Simulation summary

According to vdW-DF-cx, B2 LuMg in Pm-3m, no. 221 has a C44 of 51.39 GPa and a polycrystalline Poisson's ratio ν (Hill average) of 0.282.
According to PET-MAD-S 1.6 (machine-learned potential), an atomically thin sheet of Sn2PtS4Se2 (+1.6% biaxial strain in its plane) has a ΔE vs. the undeformed cell of 5.824 meV/atom and a mean normal membrane stress (tension positive) of 1.436 N/m.